Calculated properties

Sn$_{2}$Au$_{2}$Ca in P4/nmm, #129, Mössbauer hyperfine parameters of 119Sn; DFT (r2SCAN); ⟨δ⟩ relative to CaSnO$_{3}$ or SnO$_{2}$: 1.98 mm/s